Simulation summary

4H-SiC (P63mc), biaxially strained by +1.6% in the (0001) plane; DFT-PBE; strain normal to the (0001) plane: -0.290 %
AuAg2Sb (gold silver antimonide) (P3m1); DFT (r2SCAN); energy of formation: 0.16 eV/atom
intermetallic VZr (Pm-3m), uniaxial strain ε = -1.2% along [001]; DFT-PBEsol; largest spin moment on one atom: 1.637 μB; energy relative to the unstrained cell: 0.683 meV/atom; uniaxial stress, positive in tension: -0.975 GPa
NbMoN2 (niobium molybdenum nitride) (P3m1); PET-MAD-S 1.6 (machine-learned potential) (remark: without LO-TO splitting); top optical phonon: 678 cm-1
HfZrSiGe (Pmma); MACE-MPA-0 (machine-learned potential) (remark: doubtful); elastic Debye temperature: 267.9 K
Ba2ZrTiO6 (barium zirconium titanium oxide) (P4/mmm), uniaxial strain ε = +3% along [001]; PET-OMat-S+D3(BJ) (machine-learned potential); volume: 14.1 Å³/atom
NbSTe (R3m); r²SCAN+D3(BJ); energy of formation: -0.88 eV/atom
Sc3AlN4 (scandium aluminum nitride) (I4/mmm); MACE-MPA-0 (machine-learned potential); volume: 10.8 Å³/atom
Sc3PO7 (R3m), constrained to the Ga3PO7 lattice; DFT-PBEsol; mean distance to the nearest neighbour: 1.716 Å; mean distance from the Sc site to its 5 nearest neighbours: 1.961 Å
Li2TaOsSe6 (lithium tantalum osmium selenide) (R3); DFT (LDA) (remark: doubtful: it includes the strain energy of another functional's geometry); energy of formation: -0.51 eV/atom
MgSnH3 (magnesium tin hydride) (Cmcm), at 8 GPa; SevenNet-l3i5 (machine-learned potential) (remark: doubtful: it relaxed to a cell whose proportions differ from the given one's by over 8%); volume: 10.6 Å³/atom
WSe3 (tungsten selenide) (P6/mmm); LAK; density of states within about 0.4 eV of the Fermi level: 0.643 states/eV per atom
Ta2Nb3As5 (tantalum niobium arsenide) (C2/m), at 3 GPa; DFT (r2SCAN); volume: 18.4 Å³/atom
In2NAs (P3m1), biaxially strained by -0.75% in the (0001) plane; DFT-PBE; calculated band gap: 0.00 eV
Li2TaNbO6 (lithium tantalum niobium oxide) (R3), uniaxial strain ε = +1.6% along [11-20]; DFT-PBEsol; energy relative to the unstrained cell: 1.355 meV/atom; uniaxial stress, positive in tension: 2.972 GPa
NaBiO3 (sodium bismuth oxide) (R3c), initialized in the R3c phase; WC; calculated band gap: 0.57 eV; vs observed: NaBiO3 (R-3): band gap 2.6 eV